Calculated properties

Task: estimate the HSE06 (relaxed in HSE06) result for an interstitial O2 molecule in amorphous In-Ga-Zn oxide (In:Ga:Zn = 3:1:1) (remark: a learned potential made the glass; not checked against measurements, and a related check on crystals missed).
Answer: site-to-site standard deviation of the effective correlation energy U at void-adjacent sites 0.38 eV

Q: What does HSE06 (relaxed in HSE06) give for interstitial O₂ in amorphous In-Zn-O (In:Zn = 2:1) (remark: a learned potential made the glass; not checked against measurements, and a related check on crystals missed)?
A: The site-to-site standard deviation of the effective correlation energy U at void-adjacent sites is 0.41 eV.